Computed values

Q: What does PBEsol+DMFT give for the titanium niobium nitride TiNb2N3 (P-6m2, No. 187)?
A: The max. long-lived d moment (PM state) is 0.200 μB and the largest instantaneous d-shell magnetic moment is 1.570 μB.

Q: What does DFT-HSE06 give for the (100) surface of SrAl2TiO6 (C2/c) (7.8 Å film)?
A: The computed direct gap E_g,dir is 6.147 eV.

Q: What does DFT-HSE06 give for the Ag4SiSe4(010) surface (Cm, No. 8) (13.2 Å film)?
A: The computed direct gap E_g,dir is 0.701 eV.

Task: estimate the DFT (LDA) result for the (110) surface of Sc6S5 (C2/m) (15.5 Å film).
Answer: DOS within ~0.2 eV of E_F 0.647 states/eV per atom

Task: estimate the r²SCAN+SOC result for a (001)-oriented surface of zirconium sulfide Zr5S2 (C2/c, No. 15) (15.9 Å film).
Answer: vacuum work function 3.51 eV

Q: What does TM give for TaCoSi (Pnma)?
A: The DOS within ~0.4 eV of E_F is 0.436 states/eV per atom.

Q: What does DFT-PBEsol give for a Ti substitutional on Mn in W-Mn compound WMn2 (Fd-3m, No. 227) (1 in 16)?
A: The substitution energy is 0.62 eV.

Task: estimate the SevenNet-l3i5 (machine-learned potential) result for a Pt substitutional on Pd (next to 3 Ge and 9 Pd) in palladium germanide Pd25Ge9 (P-3, No. 147) (1 in 25).
Answer: substitution energy 0.08 eV